First-principles data

## substitutional titanium on an palladium site in a-Pd$_{80}$Si$_{20}$, mean across local environments, one per site
RPBE on r²SCAN geometries results
remark: the same calculation in r2SCAN missed its lab check; a learned potential made the glass; sites were chosen for an easy hop of the host's atom
ΔQ relative to Pd self-diffusion (ΔE$_{m}$ − E$_{b}$, vacancy mechanism, E$_{b}$ > 0 for attraction): 0.18 eV

## an extra Mo atom in borophosphosilicate glass with three B and two P to 14 Si, charge 0, mean over cells' lowest sites
DFT-r2SCAN results
remark: this method missed its lab check; the glass is a bond-switching model
separation of the molybdenum atom from its closest neighbor: 1.67 angstrom

## gallium zinc oxide (amorphous, 1 Ga per 1 Zn), O atom (bonded to 3 Ga at 1.86 to 1.90 Å) (the lower in coupling of 2 such), melt-quench model no. 3, without defects
DFT-r2SCAN results
remark: such values missed their lab check; a learned potential made the glass
¹⁷O C_Q: 5.89 MHz
electric-field-gradient (EFG) asymmetry η: 0.35

## RuO$_{2}$ (#136), V_Ru–Cl complex
RPBE on rescaled r²SCAN geometries results
remark: not checked against measurements; run without spin, though r2SCAN would give the crystal moments
common logarithm of the vacancy content per matrix atom that puts half of the Cl in Cl–vacancy complexes at 100 °C: -34.5
common logarithm of the vacancy content per matrix atom that puts half of the Cl in Cl–vacancy complexes at 400 °C: -19.2
common logarithm of the vacancy content per matrix atom that puts half of the Cl in Cl–vacancy complexes at 800 °C: -12.2

## hydroxylated (0001) surface of hexagonal La$_{2}$O$_{3}$ with 10.0 OH groups per nm², O atom (in CHO2; bonded to C; accepting an H bond from O) of reacted HCOOH (split into CHO2 (on La) and H (on O)), at a coverage of 0.83/nm²
r²SCAN+rVV10 results
remark: one of several forms of this termination; the surface is metastable, as it has a lower form; other products may be lower
interatomic distance between bonded O and C atoms: 1.24 angstrom
length of the hydrogen bond accepted from oxygen, measured between H and the acceptor: 1.67 angstrom
Δz above the uppermost heavy atom of the adsorbate-free surface: 1.8 angstrom

## TiC (#225), Rh-on-C substitution, chemical potentials bounded by the elemental phases or spontaneous vacancy formation, competing compounds not considered
PBEsol on r²SCAN geometries results
remark: not checked against measurements
solution energy of Rh under Ti-rich conditions, relative to bulk Rh: 4.40 eV
solution energy of Rh under C-rich conditions, relative to bulk Rh: 5.07 eV

## Sr-doped polar orthorhombic Hf$_{0.5}$Zr$_{0.5}$O$_{2}$ (Pca2₁) with Sr on 6.25% of cation sites and charge-compensating vacancies on 3.12% of O sites, (111) film with ε$_{xx}$ = ε$_{yy}$ = +2% in the film plane, one Hf$_{15}$Zr$_{15}$Sr$_{2}$O$_{62}$ SQS supercell, homogeneous reversal via space group Pbcm, O atoms traversing the cation planes
r²SCAN+rVV10 results
remark: not checked against measurements
polarisation switching barrier: 140.5 meV per formula unit
energy difference between the reversed and initial states at fixed dopant positions: 1.1 meV per formula unit
P$_{s}$ = ΔP/2 along the c axis: 66.2 μC/cm2
spontaneous polarization P$_{s}$ perpendicular to the film plane: 37.5 μC/cm2

## reaction TiF4* + Si* → TiF3* + SiF* on Si/Ti-terminated C54-TiSi2(131) (axes a < b < c)
RPBE//rev-vdW-DF2 results
remark: this method puts whole depositions too far uphill
reaction energy relative to isolated adsorbed species, without coadsorbate interactions: -0.05 eV

## layered hexagonal (held flat) ZnO with Li on 16.7% of the cation sites and In on 16.7% of the cation sites, stress-free, one quasi-random Zn32Li8In8O48 cell
r²SCAN+rVV10 results
CN_eff(Zn): 4.2
mean bond distance of Zn to its bonded neighbours: 2.019 angstrom
CN_eff(Li): 4.1
mean bond distance of Li to its bonded neighbours: 2.043 angstrom
CN_eff(In): 4.8
mean bond distance of In to its bonded neighbours: 2.104 angstrom

## pristine m-HfO$_{2}$(-111) surface, band of the Si-O stretch of O bonded to two Hf and Si (mixed with the skeletal bend at Si bonded to three C and O; one mode per cell) at the reacting site after the step SiMe3Cl → SiMe3* + Cl*, A$_{cell}$ = 1.3 nm²
DFT-PBEsol results
remark: not checked against measurements; the product may have lower forms
out-of-plane IR intensity per cell: 160 km/mol

## bare (-111) surface of monoclinic ZrO$_{2}$, Si atom (bonded to H and 3 C) of intact adsorbed SiHMe3, at a coverage of 0.75/nm²
HSE06 ΔSCF on r²SCAN+rVV10 geometries results
remark: not checked against measurements; at best metastable, as a reacted form is lower
core-level Si 2p3/2 binding-energy shift (relative to Si bonded to H and 3 C in gaseous SiHMe3): -0.03 eV

## clean rutile GeO$_{2}$ (110) surface, ordered monolayer of the amine C6H7N (R-NH2 → RNH2*, R = phenyl), coverage 4.2 molecules nm⁻², 3 per surface cell
r²SCAN+rVV10 on rev-vdW-DF2 geometries results
remark: this kind of calculation missed its lab check; sensitive to the slab's thickness; such changes were mostly too negative; not every molecule is bonded to the surface
work function shift ΔΦ on coating (vacuum-level step, excluding band bending): -2.47 eV

## ZrSiO$_{4}$ (#141), Na-on-Si substitution
DFT-HSE06 results
remark: a charge may not be stable; the host's gap may be too narrow
(2+/3+) defect level above the top of the valence band: 1.07 eV
(2+/3+) defect level below the bottom of the conduction band: 5.39 eV
(+/2+) defect level above the top of the valence band: 1.25 eV
(+/2+) defect level below the bottom of the conduction band: 5.21 eV

## amorphous Si$_{3}$N$_{4}$ surface with 4.3 F/nm² and 4.3 NH/nm², etch step (*N)2(*NH)SiF + HF(g) + HF(g) → (*N)(*NH)SiF2 + *NH + HF(g) (HF breaking the Si-N back bond (to *N), with a second HF as the proton's relay), Si site with initial bond lengths Si-F 1.59 Å and Si-N 1.69, 1.80, 1.84 Å, breaking the 1.80 Å bond, 1.16 nm² cell
rev-vdW-DF2//r²SCAN+rVV10 results
remark: r2SCAN+rVV10 missed its lab check on barriers; its edge-sharing tetrahedra may be unusually reactive; one patch of a glass that a learned potential made; one site of one small amorphous model; the surface is metastable, as it has a lower form
E$_{act}$ (adsorbed reactants → TS): 1.26 eV
ΔE‡ measured from the separated reactants: 0.17 eV
backward barrier from the surface-bound products: 0.73 eV

## a Ga vacancy near the interface of Si3N4 on the polar faces of Al0.25Ga0.75N, 0.7 Å into the Al0.25Ga0.75N from interface 1, the metal face, (0001), of Al0.25Ga0.75N against Si3N4, at a site bonded to 4 N, Fermi level at the VBM of Al0.25Ga0.75N, against α-Ga
DFT-r2SCAN results
remark: one site in one model; not checked against measurements
formation energy (q = 0): 7.31 eV
formation energy (q = -1): 8.51 eV
formation energy (q = -2): 10.28 eV
formation energy (q = -3): 12.60 eV

## alpha-Al2O3 (R-3c), C on Al's site next to Ca on Al's site, in its lowest form at each charge
DFT-HSE06 results
remark: not checked against measurements
(2-/-) defect level above the top of the valence band: 5.39 eV
pressure coefficient of ε(-1/-2) − E$_{V}$: 15 meV/GPa
linear pressure coefficient of E$_{CBM}$ − ε(-1/-2): 36 meV/GPa

## hydroxylated α-cristobalite SiO$_{2}$(101) (single silanols, 4.9 OH/nm²), C atom (in a molecule with no bond to the surface; bonded to 3 H and C; C-C 1.51 Å; one of 3 alike) of intact adsorbed Zr(NEtMe)4, at a coverage of 0.61/nm²
r²SCAN+rVV10 results
remark: at best metastable, as a reacted form is lower
interatomic distance between bonded C and H atoms: 1.09 angstrom
Δz above the uppermost heavy atom of the adsorbate-free surface: 1.3 angstrom

## hydroxylated β-Ga2O3(010), with 5.8 terminal OH and 5.8 bridging OH per nm², reaction O-H* + In(NMe2)3 → O-In(NMe2)2* + HNMe2 (first ligand exchange), 1.37 nm² cell
r²SCAN+rVV10 results
formed In-O bond length in the final state (FS): 2.18 angstrom

## crystalline GaP (F-43m) containing 6.25 Zn_Ga impurities per hundred Ga sites (1.5×10²¹ cm⁻³), neutral dopants on a regular lattice, r2SCAN cell of the dopant-free crystal, SOC off
DFT-r2SCAN results
remark: not checked against measurements
energy of the VBM above the Fermi level for the undoped host at the same hole concentration, assuming rigid bands: 0.335 eV
density of states at E$_{F}$ with the host bands unperturbed and E$_{F}$ shifted to give the same hole concentration: 7.3e+21 per eV per cm³

## free-standing (100) slab of tetragonal (P42/nmc) Hf$_{0.5}$Zr$_{0.5}$O$_{2}$ with 8 cation layers, hkl relative to a 3.6 Å × 3.6 Å × 5.2 Å cell, alternating Hf and Zr cation planes, each surface covered with 3 NH$_{3}$ per 37 Å² cell
PBEsol on r²SCAN+rVV10 geometries results
remark: not checked against measurements; the bare film is only metastable
average adsorption energy E$_{ads}$ per NH$_{3}$ molecule, referenced to the clean slab (negative if favourable): -1.026 eV

## dissociation of adsorbed N$_{2}$H$_{4}$ into 2 adsorbed NH$_{2}$ on Mo(321) with 3.0 preadsorbed (CH$_{3}$)$_{3}$CN per nm², lateral cell area: 1.67 nm²
harmonic transition-state theory on optB88-vdW//rev-vdW-DF2 results
remark: the same calculation in rev-vdW-DF2 missed its lab check on clean surfaces' barriers; the layer has a lower arrangement that the search missed; the layer rearranges into a higher form than its reference, and a lower one may exist; the search may have missed a lower arrangement of the layer
200 °C forward rate constant, log10(k/s⁻¹): 12.3
300 °C forward rate constant, log10(k/s⁻¹): 12.6
400 °C forward rate constant, log10(k/s⁻¹): 12.7
log10 of the site-normalized backward rate constant in s⁻¹ at unit coverages, 300 °C: -17.7

## InS monolayer with the GaSe structure on polar monolayer Ga$_{2}$Se$_{3}$ with the α-In$_{2}$Se$_{3}$ structure, commensurate 1×1-on-1×1 stacking, mismatch taken up by the polar layer, P pointing into the GaSe-type InS placed on the fourfold-coordinated face
optB86b-vdW results
remark: not checked against measurements
calculated bandgap: 0.44 eV

## gaseous RuCpEt, name: (cyclopentadienyl)(ethyl)ruthenium
G0W0@ωB97X-D3(BJ)//ωB97X-D3(BJ) results
remark: not checked against measurements
electron binding energy of occupied level 13, numbered downward from the highest with degenerate levels taken together: 15.4 eV
electron binding energy of occupied level 14, numbered downward from the highest with degenerate levels taken together: 17.5 eV
electron binding energy of occupied level 15, numbered downward from the highest with degenerate levels taken together: 17.9 eV
electron binding energy of occupied level 16, numbered downward from the highest with degenerate levels taken together: 19.6 eV
electron binding energy of occupied level 17, numbered downward from the highest with degenerate levels taken together: 22.5 eV
electron binding energy of occupied level 18, numbered downward from the highest with degenerate levels taken together: 23.9 eV

## HCN on the (101) face of Al/Cu-terminated θ-CuAl$_{2}$
optB88-vdW//rev-vdW-DF2 results
remark: the same calculation in rev-vdW-DF2 missed its lab check on binding energies
harmonic Gibbs free energy of adsorption at 10 Pa and 200 °C: -0.26 eV
harmonic Gibbs free energy of adsorption at 10 Pa and 300 °C: 0.00 eV
harmonic Gibbs free energy of adsorption at 10 Pa and 400 °C: 0.26 eV